With r2SCAN, we obtain for Ti₆TaIn (space group R-3m) a Ti 3d partial density of states at the Fermi level per eV per Ti atom of 0.96, a Ta 5d partial density of states at the Fermi level per eV per Ta atom of 0.88, an In 5s partial density of states at the Fermi level per eV per In atom of 0.023 and an In 5p partial density of states at the Fermi level per eV per In atom of 0.31. Calculations on Nb₁₂Al₃Sb (space group Pmmm) with r2SCAN yield a formation energy per atom of -0.3 eV/atom. Calculations on Ba₂Sr₆Ni (space group Fm-3m) with r2SCAN yield a Ba 5d partial density of states at the Fermi level per eV per Ba atom of 0.95, a Sr 4d partial density of states at the Fermi level per eV per Sr atom of 0.52 and a Ni 3d partial density of states at the Fermi level per eV per Ni atom of 0.077. With r2SCAN, we obtain for Sr₂Pd₂Ge (space group C2/c) a mean Bader charge on strontium atoms of 1.32 e, a mean Bader charge on palladium atoms of -1.02 e and a mean Bader charge on germanium atoms of -0.61 e.